Computed values

Mn3CoO4 (R-3m) by MACE-MPA-0 (machine-learned potential) → incompressibility 171 GPa